CoNi3Cu2 (P3m1) was studied in EAM (force field), where its lowest optical-branch frequency at the BZ center (negative for an imaginary mode) equals 65.87 1/cm.

Nb5In (P4/mmm) (+3.6% biaxial strain in the (001) plane) was studied in hybrid DFT (HSE06), where its lowest optical-branch frequency at the BZ center (negative for an imaginary mode) equals 90.07 1/cm.

rhombohedral Zr2ZnN (R-3m) was studied in DFT-PBEsol, where its lowest optical-branch frequency at the BZ center (negative for an imaginary mode) equals 123.5 1/cm, its ab-plane electron-phonon resistivity at 300 K equals 39.39 uOhm cm, its ρph(300 K) along c equals 52.85 uOhm cm, its λ equals 0.588 and its mean free path of electrons at 300 K equals 3.672 nm.

rhombohedral LuInSe2 (R3m) (biaxial ε∥ = -1%, (0001) plane) was studied in DFT (r2SCAN), where its lowest optical-branch frequency at the BZ center (negative for an imaginary mode) equals 38.19 1/cm.

AlIn3P2AsSb (P1) was studied in DFT (r2SCAN), where its lowest optical-branch frequency at the BZ center (negative for an imaginary mode) equals 60.78 1/cm.

monoclinic Cu2BeSiS3Se (Cm) was studied in DFT-PBEsol, where its lowest optical-branch frequency at the BZ center (negative for an imaginary mode) equals 98.74 1/cm.

Within SevenNet-0 (machine-learned potential), orthorhombic WO3 (Pbcn) (at 3 gigapascals) is found to have a lowest optical-branch frequency at the BZ center (negative for an imaginary mode) of -57.22 1/cm.

Within DFT (r2SCAN), tetragonal HfO2 (P42/nmc) is found to have a lowest optical-branch frequency at the BZ center (negative for an imaginary mode) of 69.15 1/cm.

Zn5InTe (P4/mmm) was studied in MACE-MPA-0 (machine-learned potential), where its lowest optical-branch frequency at the BZ center (negative for an imaginary mode) equals -37.32 1/cm.

Within hybrid DFT (HSE06), monoclinic HgBeS2 (Cm) is found to have a lowest optical-branch frequency at the BZ center (negative for an imaginary mode) of 26.80 1/cm.

Within DFT-PBEsol, HfNb (P21/m) is found to have a lowest optical-branch frequency at the BZ center (negative for an imaginary mode) of 68.87 1/cm.

trigonal Hg3Cd3S5Se (P3m1) was studied in DFT (r2SCAN), where its lowest optical-branch frequency at the BZ center (negative for an imaginary mode) equals 15.64 1/cm, its lattice thermal conductivity at 300 K, averaged over x, y and z equals 1.000 W/mK, its κL perpendicular to c at 300 K equals 1.296 W/mK and its average lattice thermal conductivity of the isotopically pure crystal at 300 K equals 1.021 W/mK.

Within hybrid DFT (HSE06), HgAl4As4Se (R3m) is found to have a lowest optical-branch frequency at the BZ center (negative for an imaginary mode) of 27.83 1/cm.

Within SevenNet-0 (machine-learned potential), 2H-BaNiO3 (P63/mmc) ([0001] axis strained uniaxially by -3%) is found to have a lowest optical-branch frequency at the BZ center (negative for an imaginary mode) of 50.20 1/cm.

MgSc2ZrN4 (I-42m) was studied in hybrid DFT (HSE06), where its lowest optical-branch frequency at the BZ center (negative for an imaginary mode) equals 229.5 1/cm.

Within hybrid DFT (HSE06), tetragonal CaCo2SiSb (I4mm) is found to have a lowest optical-branch frequency at the BZ center (negative for an imaginary mode) of 168.3 1/cm.

Within r²SCAN+rVV10, monoclinic MoSn2Se6 (C2/m) is found to have a lowest optical-branch frequency at the BZ center (negative for an imaginary mode) of 17.02 1/cm.

orthorhombic BaSrMgAs2 (Cmc21) (at 1.5 gigapascals) was studied in DFT-PBEsol, where its lowest optical-branch frequency at the BZ center (negative for an imaginary mode) equals 66.08 1/cm.

Within PET-OMat-S (machine-learned potential), K2LiIrBr6 (P-3m1) is found to have a lowest optical-branch frequency at the BZ center (negative for an imaginary mode) of -30.03 1/cm.

Within DFT-PBEsol, cubic Ba2LaSbO6 (Fm-3m) is found to have a lowest optical-branch frequency at the BZ center (negative for an imaginary mode) of -123.1 1/cm.

NbVRh2Pt2Zn2 (C222) was studied in SevenNet-l3i5 (machine-learned potential), where its lowest optical-branch frequency at the BZ center (negative for an imaginary mode) equals 55.12 1/cm.

rhombohedral AgSbF6 (R-3) (at 12 gigapascals) was studied in hybrid DFT (HSE06), where its lowest optical-branch frequency at the BZ center (negative for an imaginary mode) equals 75.33 1/cm.

Within HISS, orthorhombic ScIrGa2 (Cmcm) (at 6 gigapascals) is found to have a lowest optical-branch frequency at the BZ center (negative for an imaginary mode) of 66.21 1/cm.

monoclinic BaMg2Sb2 (C2/c) was studied in DFT-PBEsol, where its lowest optical-branch frequency at the BZ center (negative for an imaginary mode) equals 51.79 1/cm.